{"formula": "TiCoCuIn", "sg": "#216", "xc": "DFT-LDA", "calculated energy gap [eV]": 0.00}
{"formula": "Zr4PtAu", "sg": "#123", "xc": "EAM (force field)", "remark": "doubtful: it relaxed to a cell whose proportions differ from the given one's by over 8%", "V/N [Å³ per atom]": 21.6}
{"formula": "NaLi2AlF6", "sg": "#148", "xc": "GGA-PBEsol", "remark": "without LO-TO splitting", "highest-frequency Γ mode without LO–TO splitting [cm⁻¹]": 587}
{"formula": "Sc2TiCu3", "sg": "#65", "xc": "MACE-MPA-0 (machine-learned potential)", "lowest zone-center optical phonon frequency (negative if imaginary) [cm⁻¹]": 45.22}
{"formula": "MgZn2O3", "sg": "Pmn21", "xc": "GGA-PBEsol", "ΔH_f [eV/atom]": -1.85}
{"formula": "SrPbF6", "sg": "R-3m", "xc": "GGA-PBEsol", "calculated minimum direct energy gap [eV]": 2.854}
{"formula": "cobalt aluminide (CoAl)", "sg": "#123", "xc": "GGA-PBEsol", "remark": "doubtful", "free-carrier plasma energy in the c direction [eV]": 4.037}
{"formula": "InAlPSb", "sg": "#25", "xc": "PET-MAD-S 1.6 (machine-learned potential)", "V/N [Å³ per atom]": 27.1}
{"formula": "LaCuPdIn", "sg": "#160", "xc": "LAK", "remark": "doubtful: it includes the strain energy of another functional's geometry", "ΔH_f [eV/atom]": -0.51}
{"formula": "Ru3NiAl4", "sg": "#47", "xc": "WC", "near-Fermi-level density of states (DOS, window half-width ≈ 0.2 eV) [states/eV per atom]": 0.537}
{"formula": "Rb2CaCl2I2", "sg": "I4/mmm", "case": "at 1.5 GPa", "xc": "GGA-PBEsol", "remark": "without LO-TO splitting", "highest-frequency Γ mode without LO–TO splitting [cm⁻¹]": 321}
{"formula": "Hf2LiIn", "sg": "#123", "xc": "r²SCAN", "ρ_calc [g/cm3]": 10.11, "mean nearest-neighbour (NN) spacing [Å]": 2.901, "length of lattice vector a [Å]": 3.367, "c-axis lattice parameter [Å]": 6.936, "Li-site bond length averaged over the 12 nearest neighbours [Å]": 3.025}